gaseous GaCl3(C2H4)⁻, doublet, anion of: trichloro(ethylene)gallium by ωB97X-D3(BJ) => stockholder (Hirshfeld) charge on Ga 0.36 e, Hirshfeld charge on each Cl atom -0.35 e, Hirshfeld group charge of the ethene (C2H4) moiety -0.30 e, unpaired spin population on gallium from Hirshfeld analysis 0.08, per-atom Cl Hirshfeld spin population 0.01, Hirshfeld spin population on the ethylene ligand 0.88
gas-phase dissociative ionization e⁻ + SnMe(OH)2 → SnMe(OH)⁺ + OH + 2 e⁻ by CCSD(T)//ωB97X-D3(BJ) (remark: not checked against measurements) => thermodynamic threshold (T = 0 K) 10.72 eV
cubic boron arsenide, point defect Sb_As, neutral point defects, number density 1·10²⁰ cm⁻³ by r²SCAN + T-matrix and Boltzmann transport (remark: this method missed its lab check) => average phonon-defect scattering rate at 1.5 THz 0.11 ns⁻¹, average phonon-defect scattering rate at 2 THz 0.43 ns⁻¹, average phonon-defect scattering rate at 3 THz 4.6 ns⁻¹, average phonon-defect scattering rate at 4 THz 57 ns⁻¹, average phonon-defect scattering rate at 6 THz 32 ns⁻¹, average phonon-defect scattering rate at 8 THz 20 ns⁻¹
clean Cu(111) surface, In atom (in CH3In; bonded to C, and to 3 Cu of the surface) of reacted InMe3 (split into CH3In (on Cu) and 2 × CH3 (on Cu)), surface coverage 1.14 nm⁻² by RPBE ΔSCF on r²SCAN+rVV10 geometries (remark: its lab check passed, but had no case like this; its calibration, in a metal, may not carry over; other products may be lower) => BE(In 3d5/2) relative to the Fermi edge with single-line experimental calibration 444.12 eV
Ir(cyclo[CCH2CH2CHCHCH2CH2CH])(EtCp) adsorbed on Ir(111) by r²SCAN+rVV10//rev-vdW-DF2 (remark: the same calculation in rev-vdW-DF2 missed its lab check) => E_f [reference phases: Ir(s), CH₄(g), H₂(g)] 13.24 eV
the gas-phase dissociative ionization e⁻ + CoFCl → CoF⁺ + Cl + 2 e⁻ by CCSD(T)//ωB97X-D3(BJ) (remark: not checked against measurements) => thermodynamic threshold (T = 0 K) 13.01 eV
Ca7Tl3N2 (Cmmm), r2SCAN structure, axes c < a < b by r²SCAN + Boltzmann transport with a constant mean free path (remark: this method missed its lab check; a component's sign depends on the scattering that is assumed; may not be converged; so anisotropic that a polycrystal's value can lie far from the mean) => low-field Hall coefficient R_0 for H ∥ a at T = 295 K -0.440 ×10⁻¹⁰ m³/C, ordinary Hall effect (OHE) coefficient in a weak b-axis magnetic field at 295 K (negative for electrons) 0.592 ×10⁻¹⁰ m³/C, low-field ordinary Hall coefficient R_H at 295 K for B ∥ c 14.7 ×10⁻¹⁰ m³/C, 295 K ordinary Hall coeff. (low field, avg. over directions, − for electrons, + for holes) 4.96 ×10⁻¹⁰ m³/C
As-doped Si (Fd-3m, 7.7×10²⁰ cm⁻³, 1.56 at.% substitutional As), periodic neutral impurities, r2SCAN lattice of the undoped host, spin-orbit coupling neglected by LAK on r²SCAN geometries (remark: the same calculation in HSE06 missed its lab check) => m*_opt (undoped host, rigid bands, same electron concentration) 0.375 m_e, rigid-band unscreened plasma energy of the pristine host at equal electron density 1.69 eV
layered hexagonal (held flat) AlN with Sb on 16.7% of the cation sites, stress-free, one quasi-random Al40Sb8N48 cell by DFT (r2SCAN) (remark: the same calculation in HSE06 missed its lab check) => computed energy band gap (counting any defect levels) 0.89 eV
amorphous HfO₂ with a surface OH concentration of 6.7 per nm², reaction O-H* + AlEt3 → O-AlEt2* + C2H6 (first ligand exchange), surface supercell of 1.19 nm² by transition-state theory on rev-vdW-DF2//r²SCAN+rVV10 (remark: r2SCAN+rVV10 missed its lab check on barriers; one patch of a glass that a learned potential made) => log10 k (s⁻¹) for barrier crossing from the adsorbed state, 100 °C 8.2, log10 k (s⁻¹) for barrier crossing from the adsorbed state, 200 °C 9.0, log10 k (s⁻¹) for barrier crossing from the adsorbed state, 300 °C 9.5, log10 k (s⁻¹) for barrier crossing from the adsorbed state, 400 °C 9.9
aqueous cleavage of the Si-As bond of Si(OH)3-AsH2 (a cluster model of arsenic-doped silicon) by OH⁻, plus 3 explicit H2O, etchant conc. 1 M, proceeding associatively by ωB97M-V/SMD//B3LYP-D4 (remark: this method missed its lab check) => Gibbs free energy of the reactant complex relative to the separated reactants at 25 °C -12.9 kJ mol⁻¹, ΔG at 25 °C from the separated reactants to the first transition state (Si–O bond formation with hydrogen transfer) 42.0 kJ mol⁻¹, Gibbs free energy of the first intermediate (adduct) relative to the separated reactants at 25 °C 2.5 kJ mol⁻¹, second-intermediate free energy referenced to the free reactants (bond broken, entering group bonded to the centre, 25 °C) -44.8 kJ mol⁻¹, Gibbs energy ΔG of transition state 3 (hydrogen transfer step) with respect to infinitely separated reactants at 25 °C -26.4 kJ mol⁻¹, relative free energy of the product complex (PC) at 25 °C, with the sum of the isolated reactants set to zero -87.9 kJ mol⁻¹
initially bare Si0.5Ge0.5(100), with buckled dimers (p(2×2)), after adsorbing 13.1 Br per nm², cell area 1.23 nm² by rev-vdW-DF2//r²SCAN+rVV10 (remark: a rebuilt layer, which a real surface needn't reach; one random arrangement of the alloy; r2SCAN+rVV10 missed its lab check on level shifts) => surface-modification-induced change in vacuum level relative to the electrostatic potential at the slab center 0.79 eV
Cl-terminated Si(001)-(2×1) under +3.0% biaxial strain, reaction Sn (second layer) + Si (top layer) → Sn (top layer) + Si (second layer) (direct exchange between the top two layers; the two bonded atoms swap places directly, with no adatom or vacancy to help), surface supercell of 2.51 nm² by transition-state theory on HSE06-D3(BJ)//r²SCAN+rVV10 (remark: not checked against measurements) => log10 of k in 1/s for the activated step at a temperature of 400 °C -12.5, log10 of k in 1/s for the activated step at a temperature of 600 °C -6.6, log10 of k in 1/s for the activated step at a temperature of 800 °C -2.8, log10 of k in 1/s for the activated step at a temperature of 1000 °C -0.3
H_ad–Cr_W complex, free-standing 2H-phase WS₂ single layer by hybrid DFT (HSE06) (remark: such sites, shapes and spins missed their lab check) => Cr Bader charge, charge state 0 1.20 e, minimum H–S distance for defect charge 0 1.36 Å, H atom height h relative to the outer atomic plane of the sheet at charge 0 1.08 Å, H Bader charge, charge state 0 0.03 e, total spin magnetization for charge state -1 2 μ_B, minimum Cr–S distance for defect charge -1 2.28 Å
aqueous Ge(SiH₃)(OH)₂-SiH₃ + F⁻ reaction (Ge–Si cleavage, SiGe cluster model), no further explicit waters, etchant at 1 mol/L, associative path by r²SCAN-D4/SMD//B3LYP-D4 (remark: this method missed its lab check; with so few waters the separated reactants lie too high, so the etchant seems too reactive) => relative free energy of the product complex (PC) at 25 °C, with the sum of the isolated reactants set to zero -40.7 kJ mol⁻¹
isolated neutral Ni–Mo diatomic system, lowest-energy electronic solution found, head-on encounter, energy as E_CM by scalar-relativistic CCSD(T) (remark: not checked against measurements; a point of its curve is missing) => r_min at 1000 eV 0.597 Å
wurtzite Al0.75Sc0.25N with Ga on 16.7% of the cation sites, stress-free, one quasi-random Al28Sc12Ga8N48 cell, uniform polarization reversal through the layered hexagonal structure by HSE06 on r²SCAN+rVV10 geometries => computed energy band gap (at the transition state) 3.18 eV
WSi2 (I4/mmm), free-standing 1.95 nm thick (001) film, 15 atomic layers, both faces Si-terminated and cut 1.29 Å above the next W layer, 300 K, current along [010] by RPBE on rescaled r²SCAN geometries (remark: not checked against measurements) => conductance per unit width in the ballistic limit (Fermi energy shifted by -0.2 eV) 9.34 G₀/nm, conductance per unit width in the ballistic limit (Fermi energy shifted by -0.1 eV) 7.52 G₀/nm, conductance per unit width in the ballistic limit (Fermi energy shifted by +0.1 eV) 7.35 G₀/nm, conductance per unit width in the ballistic limit (Fermi energy shifted by +0.2 eV) 9.84 G₀/nm
amorphous InGaZnO4 of low density (4.75 g/cm³), O atom (bonded to 1 In and 2 Ga; 2.96 Å from the defect) at an O vacancy holding one H (charge -1; as H on metal; the missing O was bonded to 1 In, 2 Ga and 1 Zn; nearest metals Ga at 1.9 Å, Ga at 2.2 Å, In at 2.3 Å, Ga at 2.9 Å and Zn at 3.0 Å) by LAK on r²SCAN geometries (remark: such values missed their lab check; a learned potential made the glass; metals trap two of the electrons, and in HSE06 such forms are almost never as stable as charge +1) => electric quadrupole coupling constant C_Q of the O-17 nucleus 5.38 MHz
Rh(CH₂CHCH₂)(CO) adsorbed on the Rh (111) facet by r²SCAN+rVV10//rev-vdW-DF2 (remark: the same calculation in rev-vdW-DF2 missed its lab check; the slab's lower magnetic state isn't used) => energy of formation from Rh(s), CH₄(g), H₂O(g) and H₂(g) 3.96 eV
amorphous form of In₂O₃, In atom (bonded to 6 O at 2.04 to 2.34 Å), defect-free, melt-quenched sample 3 by DFT (r2SCAN) (remark: such values missed their lab check, which had only other elements; a learned potential made the glass) => ¹¹⁵In quadrupolar coupling constant C_Q -237 MHz, asymmetry η_Q of the quadrupole coupling tensor 0.58
gas-phase reaction [Ga(OEt)]2 → 2 Ga(OEt) by a collision-limit estimate on PBE0-D3(BJ) (remark: not checked against measurements) => log10 of the upper-bound first-order rate constant (s⁻¹) in the high-pressure limit at 200 °C 5.8, log10 of the upper-bound first-order rate constant (s⁻¹) in the high-pressure limit at 300 °C 8.1, log10 of the upper-bound first-order rate constant (s⁻¹) in the high-pressure limit at 400 °C 9.7
orthorhombic zirconium disilicide (No. 63), 0.2 atomic percent excess zirconium by RPBE + dilute-defect thermodynamics (remark: the same calculation in r2SCAN missed its lab check on diffusion in compounds; a lower path may exist) => effective activation energy for diffusion along b via the Si antisite-vacancy pair at 300 °C (formation + migration) 12.46 eV, effective activation energy for diffusion along b via the Zr antisite-vacancy pair at 300 °C (formation + migration) 2.23 eV, Q_eff for Zr interstitial-mediated diffusion, ∥ b, 300 °C (E_f + E_m) 7.76 eV
amorphous MoO3 with 4.1 OH per nm² (a model of molybdenum's native oxide), bis(tert-butylimido)bis(dimethylamido)molybdenum adsorbed, 1.46 nm² cell by optB88-vdW//r²SCAN+rVV10 (remark: not checked against measurements; an electron probably moves on adsorption; its electronic state is in doubt; one patch of a glass that a learned potential made; the adsorbed molecule is an ion) => molecular ΔE_ads (negative for binding) -1.75 eV